triclinic Na₂W₄O₁₃ in P-1
functional: G₀W₀@r2SCAN (with r2SCAN's spin-orbit coupling added)
calculated smallest direct gap from G0W0 with spin-orbit coupling: 4.50 eV
calculated direct QP gap minus fundamental QP gap (G_0W_0, SOC included): 0.03 eV

tetragonal KBa₄Bi₃O in I4/mcm
functional: G₀W₀@r2SCAN (with r2SCAN's spin-orbit coupling added)
calculated smallest direct gap from G0W0 with spin-orbit coupling: 1.53 eV
calculated direct QP gap minus fundamental QP gap (G_0W_0, SOC included): 0.10 eV

orthorhombic Cs₂PtAs₂ in Cmcm
functional: G₀W₀@r2SCAN (with r2SCAN's spin-orbit coupling added)
calculated smallest direct gap from G0W0 with spin-orbit coupling: 1.69 eV
calculated direct QP gap minus fundamental QP gap (G_0W_0, SOC included): 0.13 eV

trirutile Bi₂MgO₆
functional: G₀W₀@r2SCAN (with r2SCAN's spin-orbit coupling added)
calculated smallest direct gap from G0W0 with spin-orbit coupling: 1.20 eV
calculated direct QP gap minus fundamental QP gap (G_0W_0, SOC included): 0.00 eV

NaBiO2 in C2/c
functional: G₀W₀@r2SCAN (with r2SCAN's spin-orbit coupling added)
calculated smallest direct gap from G0W0 with spin-orbit coupling: 2.55 eV
calculated direct QP gap minus fundamental QP gap (G_0W_0, SOC included): 0.00 eV

γ-In₂Se₃
functional: G₀W₀@r2SCAN (with r2SCAN's spin-orbit coupling added)
calculated smallest direct gap from G0W0 with spin-orbit coupling: 2.24 eV
calculated direct QP gap minus fundamental QP gap (G_0W_0, SOC included): 0.00 eV

orthorhombic AlOBr in Pca2₁
functional: G₀W₀@r2SCAN (with r2SCAN's spin-orbit coupling added)
calculated smallest direct gap from G0W0 with spin-orbit coupling: 5.95 eV
calculated direct QP gap minus fundamental QP gap (G_0W_0, SOC included): 0.00 eV

monoclinic Ge₂SeS in P2₁/m
functional: G₀W₀@r2SCAN (with r2SCAN's spin-orbit coupling added)
calculated smallest direct gap from G0W0 with spin-orbit coupling: 1.71 eV
calculated direct QP gap minus fundamental QP gap (G_0W_0, SOC included): 0.00 eV

cubic LiSc₄AlS₈ in F-43m
functional: G₀W₀@r2SCAN
calculated smallest direct gap from G0W0 with spin-orbit coupling: 2.84 eV
calculated direct QP gap minus fundamental QP gap (G_0W_0, SOC included): 0.00 eV

monoclinic BiVO₄ in P2₁/m
functional: G₀W₀@r2SCAN (with r2SCAN's spin-orbit coupling added)
calculated smallest direct gap from G0W0 with spin-orbit coupling: 2.53 eV
calculated direct QP gap minus fundamental QP gap (G_0W_0, SOC included): 0.36 eV

orthorhombic Sb₂TeS₂ in Pnma
functional: G₀W₀@r2SCAN (with r2SCAN's spin-orbit coupling added)
calculated smallest direct gap from G0W0 with spin-orbit coupling: 1.75 eV
calculated direct QP gap minus fundamental QP gap (G_0W_0, SOC included): 0.04 eV

BiAlO3 in Pcca
functional: G₀W₀@r2SCAN (with r2SCAN's spin-orbit coupling added)
calculated smallest direct gap from G0W0 with spin-orbit coupling: 3.98 eV
calculated direct QP gap minus fundamental QP gap (G_0W_0, SOC included): 0.10 eV

orthorhombic Bi₂MoO₆ in Cmce
functional: G₀W₀@r2SCAN (with r2SCAN's spin-orbit coupling added)
calculated smallest direct gap from G0W0 with spin-orbit coupling: 1.07 eV
calculated direct QP gap minus fundamental QP gap (G_0W_0, SOC included): 0.00 eV

β-TeO₂ in Pbca
functional: G₀W₀@r2SCAN (with r2SCAN's spin-orbit coupling added)
calculated smallest direct gap from G0W0 with spin-orbit coupling: 3.76 eV
calculated direct QP gap minus fundamental QP gap (G_0W_0, SOC included): 0.00 eV

monoclinic AsSe₂ in C2
functional: G₀W₀@r2SCAN (with r2SCAN's spin-orbit coupling added)
calculated smallest direct gap from G0W0 with spin-orbit coupling: 1.95 eV
calculated direct QP gap minus fundamental QP gap (G_0W_0, SOC included): 0.10 eV

tetragonal PbF₂ in P4₁2₁2
functional: G₀W₀@r2SCAN (with r2SCAN's spin-orbit coupling added)
calculated smallest direct gap from G0W0 with spin-orbit coupling: 6.57 eV
calculated direct QP gap minus fundamental QP gap (G_0W_0, SOC included): 0.06 eV

monoclinic Bi₂ZnTiO₆ in Cm
functional: G₀W₀@r2SCAN (with r2SCAN's spin-orbit coupling added)
calculated smallest direct gap from G0W0 with spin-orbit coupling: 3.92 eV
calculated direct QP gap minus fundamental QP gap (G_0W_0, SOC included): 1.12 eV

orthorhombic Tl₄SnS₃ in Pna2₁
functional: G₀W₀@r2SCAN (with r2SCAN's spin-orbit coupling added)
calculated smallest direct gap from G0W0 with spin-orbit coupling: 1.37 eV
calculated direct QP gap minus fundamental QP gap (G_0W_0, SOC included): 0.17 eV